r2SCAN+rVV10 predicts that Fe2ScSbS5 in P-1 has a magnetization M of 0.03 μB/atom.